Formula  Case  Theory  Mean bond length from Ta to hydroxide [Å]  Mean bond length from Ta to water [Å]  Mean number of hydrogen bonds donated to the outer waters  Mean number of hydrogen bonds accepted from the outer waters
aqueous-phase [Ta(OH)3(H2O)3]2+  octahedral, singlet  B3LYP-D4/C-PCM with 12 explicit outer waters  1.885  2.160  8.5  0.5
aqueous [Ta(OH)4(H2O)2]⁺  octahedral, singlet  B3LYP-D4/C-PCM with 12 explicit outer waters  1.928  2.216  7  2.7